First-principles data

Task: estimate the r2SCAN+rVV10 with HSE06 band edges result for monolayer MoSi2N4 on NbS2 (remark: this method failed a lab check: a barrier's change between two contacts, against spectra).
Answer: barrier height ΦBn 1.97 eV and barrier height ΦBp 0.404 eV

Q: What does r2SCAN+rVV10 with HSE06 band edges give for the 1L SnS/NbSe2 interface (remark: this method failed a lab check: a barrier's change between two contacts, against spectra)?
A: The barrier height ΦBn is 1.87 eV and the barrier height ΦBp is 0.268 eV.

Task: estimate the r2SCAN with HSE06 band edges result for a Mg contact to GaP (001) (remark: this method failed a lab check: a barrier's change between two contacts on one III–V crystal; this method failed a lab check: a barrier's change between two nitrides or other such compounds on Si or Ge).
Answer: barrier height ΦBn 0.841 eV and barrier height ΦBp 1.39 eV
In experiments on Mg on GaP, the Schottky barrier for electrons is 1.04 eV (298 K, chemically prepared surface, photoresponse).

Q: What does r2SCAN+rVV10 with HSE06 band edges give for the Al (100) [Fm-3m]/MgS (100) [Fm-3m] interface (remark: this method failed a lab check: a barrier's change between two metals on one substrate)?
A: The barrier height ΦBn is 1.72 eV and the barrier height ΦBp is 2.11 eV.

Task: estimate the r2SCAN+rVV10 with HSE06 band edges result for the MoB (001) [I41/amd]/AlN (10-10) [P63mc] interface (remark: this method failed a lab check: a barrier's change between two metals on one substrate).
Answer: barrier height ΦBn 3.42 eV and barrier height ΦBp 2.23 eV

Task: estimate the r2SCAN+rVV10 with HSE06 band edges result for the Ti (0001) [P63/mmc]/SiO2 (101) [P41212] interface (remark: this method failed a lab check: a barrier's change between two metals on one substrate).
Answer: barrier height ΦBn 2.08 eV and barrier height ΦBp 5.48 eV
In the lab, Ti on SiO2 (amorphous) shows a Schottky barrier for electrons of 2.7 eV (film, metal-SiO2-Si(100) tunnel diodes, oxide 2-4 nm, mean value, C-V curves).

Task: estimate the r2SCAN with HSE06 band edges result for an Al contact to In2AsP (110) (remark: this method failed a lab check: a barrier's change between two contacts on one III–V crystal; this method failed a lab check: a barrier's change between two nitrides or other such compounds on Si or Ge).
Answer: barrier height ΦBn -0.108 eV and barrier height ΦBp 0.859 eV

Task: estimate the r2SCAN with HSE06 band edges result for a Zn contact to GaP (110) (remark: this method failed a lab check: a barrier's change between two contacts on one III–V crystal; this method failed a lab check: a barrier's change between two nitrides or other such compounds on Si or Ge).
Answer: barrier height ΦBn 1.42 eV and barrier height ΦBp 0.819 eV

Task: estimate the r2SCAN+rVV10 with HSE06 band edges result for the Y4C5 (110) [Pbam]/BaO (100) [Fm-3m] interface (remark: this method failed a lab check: a barrier's change between two metals on one substrate).
Answer: barrier height ΦBn -0.0832 eV and barrier height ΦBp 3.31 eV

Task: estimate the r2SCAN+rVV10 with HSE06 band edges result for V(110) on Sr-ended SrZrO3(101) (orthorhombic perovskite structure).
Answer: barrier height ΦBn 0.779 eV

Q: What does r2SCAN+rVV10 with HSE06 band edges give for the 1L MoSSe (Se side down)/Ti (10-11) interface (remark: the sheet didn't stay whole; this method failed a lab check: a barrier's change between two contacts, against spectra)?
A: The barrier height ΦBn is 0.937 eV and the barrier height ΦBp is 1.01 eV.

Q: What does r2SCAN+rVV10 with HSE06 band edges give for the AuSn (10-10) [P63/mmc]/HfZrO4 (110) [P-1] [baddeleyite (110)] interface (remark: this method failed a lab check: a barrier's change between two metals on one substrate)?
A: The barrier height ΦBn is 2.04 eV and the barrier height ΦBp is 3.33 eV.

Task: estimate the r2SCAN+rVV10 with HSE06 band edges result for the ScSe (100) [Fm-3m]/Rb2Te (110) [Fm-3m] interface (remark: this method failed a lab check: a barrier's change between two metals on one substrate).
Answer: barrier height ΦBn 0.322 eV and barrier height ΦBp 2.20 eV

Q: What does r2SCAN with HSE06 band edges give for a Rh contact to Ge (110)?
A: The barrier height ΦBn is 0.702 eV and the barrier height ΦBp is -0.0493 eV.
Experimentally, Rh on Ge has a Schottky barrier for electrons of 0.4 eV (300 K, n-type).

Q: What does r2SCAN+rVV10 with HSE06 band edges give for the Ba2Nb5O9 (001) [P4/mmm]/LiI (100) [Fm-3m] interface (remark: this method failed a lab check: a barrier's change between two metals on one substrate)?
A: The barrier height ΦBn is 3.87 eV and the barrier height ΦBp is 1.10 eV.

Q: What does r2SCAN+rVV10 with HSE06 band edges give for the ScPt3 (100) [Pm-3m]/ZnTe (100) [F-43m] interface (remark: this method failed a lab check: a barrier's change between two metals on one substrate)?
A: The barrier height ΦBn is 1.73 eV and the barrier height ΦBp is 0.305 eV.